[PBEsol] Cu₂Co₃Fe [P2/m]: mean distance from the Cu site to its 12 nearest neighbours = 2.490 Å
[r2SCAN] AuAgCu₂ [P2/m]: mean distance from the Cu site to its 12 nearest neighbours = 2.751 Å
[r2SCAN] InPdCu [C2/m]: mean distance from the Cu site to its 12 nearest neighbours = 2.807 Å
[r2SCAN] SnAg₄Cu [C2/m]: mean distance from the Cu site to its 12 nearest neighbours = 2.905 Å